r2SCAN gives Y2PdPt in P2_1/m a maximum ρλ over the transport axes of 22.9 ×10⁻¹⁶ Ω m².
r2SCAN gives TiPd4Au5 in P-1 a maximum ρλ over the transport axes of 23.7 ×10⁻¹⁶ Ω m².
r2SCAN predicts that Ba7CuAu4 in Cm has a maximum ρλ over the transport axes of 53.8 ×10⁻¹⁶ Ω m².
r2SCAN predicts that LaPdAu2Zn2 in Cmmm has a maximum ρλ over the transport axes of 15.3 ×10⁻¹⁶ Ω m².
r2SCAN+rVV10 predicts that Sr4GaSb4 in P4_2/nmc has a maximum ρλ over the transport axes of 51.3 ×10⁻¹⁶ Ω m².
r2SCAN predicts that YHf2Cu6 in P6/mmm has a maximum ρλ over the transport axes of 12.4 ×10⁻¹⁶ Ω m².
r2SCAN predicts that NbNi4B2 in Cmmm has a maximum ρλ over the transport axes of 8.49 ×10⁻¹⁶ Ω m² and a transport spin polarization Pt of 1 %.
r2SCAN predicts that La4CoBi in C2/m has a maximum ρλ over the transport axes of 53.9 ×10⁻¹⁶ Ω m².
r2SCAN gives Ba3ScTa2O9 in P-3m1 a maximum ρλ over the transport axes of 27.3 ×10⁻¹⁶ Ω m².
r2SCAN predicts that Ta14Ni in P4_2/mnm has a maximum ρλ over the transport axes of 29.7 ×10⁻¹⁶ Ω m².
r2SCAN gives ScMgMo in P4/nmm a maximum ρλ over the transport axes of 22.9 ×10⁻¹⁶ Ω m².
r2SCAN predicts that Mg12In5Ga2 in C2/m has a maximum ρλ over the transport axes of 21.0 ×10⁻¹⁶ Ω m².
r2SCAN predicts that Sr3LaAg4 in P4/mmm has a maximum ρλ over the transport axes of 18.6 ×10⁻¹⁶ Ω m².
r2SCAN+rVV10 predicts that Na3PtSb2 in Immm has a maximum ρλ over the transport axes of 121 ×10⁻¹⁶ Ω m².
r2SCAN gives ZnIn5Ga in C2/c a maximum ρλ over the transport axes of 12.5 ×10⁻¹⁶ Ω m².
r2SCAN predicts that Ca2Pt3Ge5 in Cmc2_1 has a maximum ρλ over the transport axes of 75.8 ×10⁻¹⁶ Ω m².
r2SCAN gives LaYRh in P2_1/c a maximum ρλ over the transport axes of 37.3 ×10⁻¹⁶ Ω m².
r2SCAN gives ScFeCoP2 in I-4m2 a maximum ρλ over the transport axes of 17.5 ×10⁻¹⁶ Ω m².
r2SCAN gives FeCo3Al4 in P4/mmm a maximum ρλ over the transport axes of 23.3 ×10⁻¹⁶ Ω m².
r2SCAN gives Ba2LaPt in P4/nmm a maximum ρλ over the transport axes of 337 ×10⁻¹⁶ Ω m² and a transport spin polarization Pt of 2 %.
r2SCAN predicts that Fe4Pd5Au in P4/mmm has a maximum ρλ over the transport axes of 14.9 ×10⁻¹⁶ Ω m² and a transport spin polarization Pt of 50 %.
r2SCAN gives Ba3ZnGa4 in Pmmn a maximum ρλ over the transport axes of 108 ×10⁻¹⁶ Ω m².
r2SCAN gives MnRhPt6 in P4/mmm a maximum ρλ over the transport axes of 9.65 ×10⁻¹⁶ Ω m².
r2SCAN+rVV10 gives Ag2CuSnSe3S in Cm a maximum ρλ over the transport axes of 32.9 ×10⁻¹⁶ Ω m².
r2SCAN predicts that Pd12PtSn3 in P4/mmm has a maximum ρλ over the transport axes of 37.9 ×10⁻¹⁶ Ω m².
r2SCAN predicts that Ca4MgZn2 in R-3m has a maximum ρλ over the transport axes of 27.1 ×10⁻¹⁶ Ω m².
r2SCAN gives Sc6CoRh5 in Cmmm a maximum ρλ over the transport axes of 25.4 ×10⁻¹⁶ Ω m² and a transport spin polarization Pt of 13 %.
r2SCAN gives Y2ScZn2 in P4/mbm a maximum ρλ over the transport axes of 55.2 ×10⁻¹⁶ Ω m².
r2SCAN+rVV10 gives Sr6IrCu in C2/m a maximum ρλ over the transport axes of 37.7 ×10⁻¹⁶ Ω m².
r2SCAN gives CaAu3InAl in C2/c a maximum ρλ over the transport axes of 32.8 ×10⁻¹⁶ Ω m².
r2SCAN+rVV10 predicts that Cs2SnAs in Pbcm has a maximum ρλ over the transport axes of 584 ×10⁻¹⁶ Ω m².
r2SCAN predicts that La4Pd2O in I4/mmm has a maximum ρλ over the transport axes of 47.8 ×10⁻¹⁶ Ω m² and a transport spin polarization Pt of 12 %.